DFT results

Formula  System  Method  Remark  Result
an O vacancy in amorphous In-Ga-Zn oxide (In:Ga:Zn = 2:1:3)  162-atom sample no. 2  HSE06 (relaxed in HSE06)  a learned potential made the glass; not checked against measurements; the RPA puts such levels lower in energy  energy separation E$_C$ − E$_T$ for the +2/0 transition between the lowest-energy sites of the two charge states -0.35 eV
isolated neutral Rb–Zr atom pair  pair energy minus the sum of the isolated-atom energies, lowest state found  scalar-relativistic PBE0  not checked against measurements  interatomic potential energy U(r) at r = 0.3 Å 9293.8 eV; interatomic potential energy U(r) at r = 0.35 Å 6195.7 eV; interatomic potential energy U(r) at r = 0.4 Å 4333.5 eV; interatomic potential energy U(r) at r = 0.45 Å 3169.4 eV; interatomic potential energy U(r) at r = 0.5 Å 2283.2 eV; interatomic potential energy U(r) at r = 0.6 Å 1234.6 eV